Computed values

Compound; Space group; Case; Functional; Remark; Result; observed
CrNbAs2Cl2; P2/m; -; DFT (PBEsol); -; "crystal density 5.336 g/cc; mean nearest-neighbour distance 2.432 Å; cell parameter a 5.916 Å; lattice parameter b 3.301 Å; c-axis lattice parameter 6.505 Å; lattice parameter β (conventional cell) 116.4 deg"; -
Pb2LaNbO6; #12; -; HSE06@PBE; -; calculated Eg 3.0 eV; -
HfTiZr2O8; P-42m; -2% uniaxial strain along [001]; DFT (PBEsol); -; strain averaged over the two transverse directions 0.574 %; -
Mg5Zn3S4Se4; Cm; -; HSE06+D3(BJ); -; calculated Eg 3.0 eV; -
TiWTe8; #89; -; WC; -; calculated Eg 0.0 eV; -
Ta2Nb5C7; C2/m; C2/m order with 33% unlike pairs; PW91; -; DOS within ~0.4 eV of EF 0.350 states/eV per atom; -
ZnCdGe2O6; R3; -; DFT (PBE); -; average volume per atom 11 Å³/atom; -
ordered In0.4Ga0.6As; #160; -; PET-OMat-S (machine-learned potential); -; average volume per atom 26 Å³/atom; -
AgCuCl2; R-3m; -; DFT (PBE); doubtful: it includes the strain energy of another functional's geometry; formation energy from the elements -0.3 eV per atom; -
orthorhombic-I HfO2; -; -; DFT (PBEsol); -; "minimum optical phonon frequency ω_min at the Γ point (imaginary modes negative) 79.89 1/cm; relative permittivity εr (electronic contribution, averaged over directions) 4.906; long-wavelength index of refraction (isotropic average) 2.215"; HfO2 (phase not stated): electronic permittivity = 4 (refractive index squared), refractive index = 1.95 (infrared)
ordered Hf0.8Ti0.2Se2; -; two-dimensional (2D) nanosheet, both in-plane lattice constants changed by -1%; r2SCAN meta-GGA; -; calculated lowest direct bandgap 0.387 eV; -
CoAs6Te2; #189; -; DFT-LDA; -; "cell parameter a 7.589 Å; c-axis lattice parameter 3.659 Å; crystal density 6.948 g/cc; mean nearest-neighbour distance 2.614 Å"; -